DFT results

With AM05, we obtain for a neutral Na-site vacancy in Na3H6VO7 (R3, no. 146) (periodic cell with 34 atoms) a total spin moment per cell of 1 μ_B and a largest local magnetic moment (spin contribution) of 0.255 μ_B. With mBJ, we obtain for Ta on the Te site in WTeO6 (R-3, no. 148) ((0001) biaxial strain ε∥ = +1% (ordered-cell indexing), 1 of 4 sublattice sites) a total spin moment per cell of 1 μ_B and a largest local magnetic moment (spin contribution) of 0.092 μ_B. Calculations on Se on the Br site (site 1 of 2) in Li3Cl2Br (P3m1, no. 156) (12.5% Se substitution) with r2SCAN (remark: doubtful) yield a total spin moment per cell of 1 μ_B. Calculations on Zn on the In site in InAlO3 (R3c, no. 161) (1 in every 8 substituted) with PW91 (remark: doubtful: the moment doesn't fit the electron count, so bands are partly filled on this k-mesh) yield a total spin moment per cell of 0.718 μ_B and a largest local magnetic moment (spin contribution) of 0.068 μ_B. With LDA, we obtain for N on the O site (next to 2 Mg and 2 Ti) in MgZrTiO5 (Amm2, no. 38) (5% N substitution) a total spin moment per cell of 1 μ_B and a largest local magnetic moment (spin contribution) of 0.787 μ_B. With r2SCAN, we obtain for a neutral monovacancy in c-silicon (periodic cell with 32 atoms) a total spin moment per cell of 2 μ_B and a largest local magnetic moment (spin contribution) of 0.143 μ_B. Calculations on a neutral Na-site vacancy in NaLi3H4 (Pm-3m, no. 221) (periodic cell with 32 atoms) with r2SCAN yield a total spin moment per cell of 0.966 μ_B and a largest local magnetic moment (spin contribution) of 0.059 μ_B. With PBEsol+D3, we obtain for a neutral Se vacancy in SrSe (Fm-3m) (32-atom cell) (remark: doubtful) a total spin moment per cell of 0.000 μ_B. With PBE, we obtain for Fe on the Ti site in orthorhombic BTO (+0.5% biaxial strain in the (001) plane, 1/6 doping) a total spin moment per cell of 3.999 μ_B and a largest local magnetic moment (spin contribution) of 3.052 μ_B. With r2SCAN, we obtain for N substituting for O (site 3 of 6) in MgZnO2 (Pm) (1 in 12) a total spin moment per cell of 1 μ_B and a largest local magnetic moment (spin contribution) of 0.391 μ_B. With PBEsol, we obtain for a neutral Nb-on-Lu antisite (site 2 of 2) in Lu2TaNbO8 (P2) (24-atom cell) a total spin moment per cell of 2 μ_B and a largest local magnetic moment (spin contribution) of 1.640 μ_B. Calculations on a neutral Te vacancy (site 4 of 4) in WMo3Te8 (P-6m2) (36-atom cell) with r2SCAN yield a total spin moment per cell of 2 μ_B and a largest local magnetic moment (spin contribution) of 0.621 μ_B.